{"compound": "Hf5Sn3", "space_group": "P63/mcm", "system": "interstitial O", "method": "DFT-r2SCAN", "binding energy Eb of one inserted O atom [eV]": 5.12, "ΔV on adding one O atom [Å^3]": -5.0, "difference in total cell magnetic moment (with minus without one interstitial O atom) [Bohr magnetons]": 0.00}
{"compound": "Mo4Hf9Ge", "space_group": "P63/mmc", "system": "interstitial O atom (O_i)", "method": "DFT-r2SCAN", "binding energy Eb of one inserted O atom [eV]": 5.78, "ΔV on adding one O atom [Å^3]": 0.5, "difference in total cell magnetic moment (with minus without one interstitial O atom) [Bohr magnetons]": 0.00}
{"compound": "Hf5NiSb3", "space_group": "P63/mcm", "system": "interstitial O", "method": "DFT-r2SCAN", "binding energy Eb of one inserted O atom [eV]": 2.69, "ΔV on adding one O atom [Å^3]": 12.5, "difference in total cell magnetic moment (with minus without one interstitial O atom) [Bohr magnetons]": 0.00}
{"compound": "Ti3Os5Ge2", "space_group": "R-3m", "system": "interstitial O", "method": "BEEF-vdW", "remark": "in a cell of 30 atoms, may include the filling of a band", "binding energy Eb of one inserted O atom [eV]": 0.17}